DFT results

Ni$_{2}$GeS$_{4}$ [Fd$\bar{3}$m, No. 227], biaxial ε$_{∥}$ = +1.5%, (001) plane
functional: vdW-DF3-opt1
density of states within about 0.4 eV of the Fermi energy: 0.671 states/eV per atom
strain energy E$_{s}$: 1.379 meV atom⁻¹
half-trace of the in-plane stress tensor (compression negative): 0.849 GPa

NbMo$_{3}$Se$_{7}$Te [P3m1, No. 156], biaxial ε$_{∥}$ = +2%, (0001) plane
functional: r2SCAN+rVV10
remark: doubtful: the average over energy may be far from the value at the Fermi level itself, and can even change the other way
density of states within about 0.4 eV of the Fermi energy: 0.237 states/eV per atom

Co$_{3}$PdTe$_{8}$ [C2/m, No. 12]
functional: WC
density of states within about 0.4 eV of the Fermi energy: 0.594 states/eV per atom

Si$_{9}$C$_{7}$ [R3m, No. 160]
functional: r2SCAN+rVV10
remark: doubtful
density of states within about 0.4 eV of the Fermi energy: 0.208 states/eV per atom